Compound; Space group; Theory; Energy of mixing from TiRhAs and TiRhP in the F-43m structure [meV/atom]
Ti4Rh4AsP3; P-43m; RPA@r2SCAN; 1.622
Ti2Rh2AsP; P-4m2; TPSS; 4.943